First-principles data

At the DFT-r2SCAN level, CaAuIn (Pnma) shows a mean ε2 over 800–2500 nm (interband only, no Drude term) of 38. According to r2SCAN+rVV10, BaBiAs₂ (C2/m) has an As–As nearest-neighbor distance of 2.46 Å, a shortest Bi–As distance of 2.76 Å and a shortest Ba–As distance of 3.31 Å. At the DFT-r2SCAN level, Li₄SrN₂ (I4₁/amd) shows a N NQCC (absolute value) of 0.297 MHz and a highest-frequency N NQR line of 0.288 MHz. According to DFT-r2SCAN, NiPtCuSn (F-43m) has a shortest Ni–Cu distance of 2.66 Å, a shortest Ni–Sn distance of 2.66 Å and a shortest Pt–Cu distance of 2.66 Å.